First-principles data

| Crystal | Symmetry | Case | Theory | Remark | Result |
|---|---|---|---|---|---|
| amorphous SiO₂ with 4.1 OH groups/nm² | - | C atom (in C4H13N2Si; bonded to 3 H and N; one of 4 alike) of the adsorbed product of the step O-H* + SiH(NMe2)3 → O-SiH(NMe2)2* + HNMe2, θ = 0.69 nm⁻² | HSE06 ΔSCF on r²SCAN+rVV10 geometries | its lab check passed, but had no case like this; one small patch, and a learned potential made the glass; the surface is metastable, as it has a lower form; the product may have lower forms | C 1s binding energy (referenced to the vacuum level of the adsorbate-free surface, calibrated to one measured line) 291.31 eV |
| GaInZnO₄ | R3m, No. 160 | Ca-on-Zn substitution, ordered supercell, charge state 0, 1E+20 defects/cc, isotropic average | HSE06 (partly with r²SCAN force constants) + T-matrix and Boltzmann transport | the same calculation in r2SCAN missed its lab check; the real, disordered material conducts heat much less well | lattice thermal conductivity (LTC) at T = 200 K 38.6 W m-1 K-1; lattice thermal conductivity (LTC) at T = 400 K 16.6 W m-1 K-1; lattice thermal conductivity (LTC) at T = 600 K 10.6 W m-1 K-1 |